Computed values

| Crystal | Symmetry | Theory | Calculated band gap [eV] |
|---|---|---|---|
| In₂SnSTe₂ | P3m1 | HSE06 | 0.00 |